Calculated properties

crystal	space group	method	result	expt.
orthorhombic barium chloride	-	r2SCAN+rVV10	density ρ 3.99 g/cm3; E_compound − E_competing phases -2892 meV atom⁻¹; cohesive energy 4.65 eV atom⁻¹	density 3.86 g/cm³ (α), cohesive energy 312.1 kcal/mol, or 4.511 eV per atom (298 K)
MgIr4Al3	P4/mmm	DFT-r2SCAN	density ρ 13.31 g/cm3; E_compound − E_competing phases -5 meV atom⁻¹; cohesive energy 6.07 eV atom⁻¹; D(EF) 0.14 per eV per atom	-
TaNbB₄	#191	DFT-r2SCAN	density ρ 9.57 g/cm3; E_compound − E_competing phases 31 meV atom⁻¹; cohesive energy 7.25 eV atom⁻¹; D(EF) 0.32 per eV per atom	-
YGeS	#129	r2SCAN+rVV10	density ρ 5.17 g/cm3; E_compound − E_competing phases 42 meV atom⁻¹; cohesive energy 5.39 eV atom⁻¹; D(EF) 0.30 per eV per atom	-
LiSbTe₂	#166	DFT-r2SCAN	density ρ 5.56 g/cm3; E_compound − E_competing phases 26 meV atom⁻¹; cohesive energy 2.66 eV atom⁻¹	-
Rb2CN2	C2/m	r2SCAN+rVV10	density ρ 3.48 g/cm3; E_compound − E_competing phases -308 meV atom⁻¹; cohesive energy 4.40 eV atom⁻¹	-
ThGeP₂N₆	#1	DFT-r2SCAN	density ρ 6.50 g/cm3; E_compound − E_competing phases 139 meV atom⁻¹; cohesive energy 5.30 eV atom⁻¹	-
yttrium(III) iodide	#63	r2SCAN+rVV10	density ρ 5.36 g/cm3; cohesive energy 3.76 eV atom⁻¹	YI3 (R-3): cohesive energy 3.46 eV per atom (heats of formation); YI3 (trigonal, R-3): density 4.62 g/cm³